DFT results

At the mBJ level, Sn3HfO8 (#21) (on the lattice of Sn3GeO8) shows an electron band mass of 0.43 m0.
At the DFT-PBEsol level, Zn2VSe4 (#82) (+2.4% biaxial strain in the (001) plane, other dimensions held) shows a mean density of states in a window of roughly ±0.2 eV centred on EF of 0.393 states/eV per atom, a spin polarization near the Fermi level of 99.59 %, a maximum site-projected spin moment of 1.077 μ_B, an E_strained − E_unstrained of 5.734 meV/atom and a ⟨σ∥⟩ (tension positive) of 1.658 GPa.
At the LDA (VWN) level, AgYPo2 (#166) shows a harmonic mean of the directional hole effective masses of 0.151 m0.
At the PET-OMAD-S (machine-learned potential) level, In5Ga3As5Sb3 (#160) shows a V/N of 28 Å^3/atom.
At the PBE0 level, BaCu2S2 (I4/mmm) (+1.5% uniaxial strain along [110]) shows a computed minimum vertical band gap of 1.610 eV. Measurements on unstrained BaCu2S2 (α, Pnma) find a band gap of 2.3 eV.
According to hybrid DFT (HSE06), Ba4TiRuO8 (#65) has a first-shell Ba bond distance (max.) of 2.849 Å.
At the DFT (r2SCAN) level, iron carbodiimide (FeCN2) (#194) (remark: not the ground state) shows a mean density of states in a window of roughly ±0.2 eV centred on EF of 0.373 states/eV per atom, a spin polarization near the Fermi level of -100 % and a maximum site-projected spin moment of 3.619 μ_B.
At the DFT-PBEsol level, Na3ScCl6 (#148) shows a ΔHf of -2.0 eV atom⁻¹.
At the PBEsol+D3(BJ) level, Cu2C2N2TeSe (P3m1) shows a harmonic mean of the directional hole effective masses of 0.455 m0.
According to DFT (r2SCAN), Cs4RuO4 (#12) has an a-axis lattice constant of 10.41 Å, a length of lattice vector b of 6.707 Å, a unit-cell parameter c of 6.713 Å, a calculated density of 5.200 g/cm³, a mean NN distance of 2.367 Å and an angle between the a and c axes of the conventional cell of 108.4 °.
At the hybrid DFT (HSE06) level, MgGaAlSe2STe (P1) shows a computed band-gap energy of 2.9 eV.
At the AM05 level, Na2PdNiO4 (#10) (spins parallel) shows a mean density of states in a window of roughly ±0.4 eV centred on EF of 0.382 states/eV per atom, a spin polarization near the Fermi level of 26.08 % and a maximum site-projected spin moment of 1.372 μ_B.
According to DFT-PBEsol, diplatinum silicide (Pt2Si) (#225) has a minimum optical phonon frequency ω_min at the Γ point (imaginary modes negative) of 164.0 cm-1.
According to SOGGA11, Fe2Pd12ZnHg (#139) (spins alternating (101) planes) has a net magnetic moment μ of 0.0 Bohr magnetons per atom.
According to DFT (r2SCAN), MgIrRhAl (#216) has a mean density of states in a window of roughly ±0.2 eV centred on EF of 0.242 states/eV per atom and an average electron speed at the Fermi level of 10.13 10⁵ m/s.
At the rVV10 level, laitakarite (Bi4Se3) (#166) (+2% biaxial strain in the (10-10) plane) shows an E_strained − E_unstrained of 3.633 meV/atom and a ⟨σ∥⟩ (tension positive) of 0.956 GPa.
At the PBEsol+DMFT level, NiMn (P4/mmm) shows a largest long-lived d-shell local moment in the paramagnetic state of 2.806 μ_B and a max. instantaneous d moment of 3.173 μ_B.
According to DFT (r2SCAN), Cs2HI (P4/mbm) (-0.5% biaxial strain in the (001) plane) has a lattice strain perpendicular to the (001) planes of 0.186 %.
According to MVS, TiRuAl2 (#216) (+2.25% biaxial strain in the (111) plane, other dimensions held) has a computed minimum vertical band gap of 0.848 eV.
According to MACE-MPA-0 (machine-learned potential), SnSi3Te8 (#5) (remark: without LO-TO splitting) has an ω_max(Γ) of 329 cm-1.
At the hybrid DFT (HSE06) level, KBiTi2O6 (#146) shows a ΔHf of -2.5 eV atom⁻¹.
According to DFT-PBEsol, Ba2LaTaO6 (R-3) (+1.5% uniaxial strain along [1-100], other dimensions held) (remark: doubtful) has a harmonic mean of the directional hole effective masses of 1.628 m0.
At the DFT (r2SCAN) level, ZrMoGe4 (#22) shows a mean density of states in a window of roughly ±0.2 eV centred on EF of 0.315 states/eV per atom.
According to DFT (LDA), Ga3Al2P3As2 (#160) has a computed minimum vertical band gap of 1.262 eV.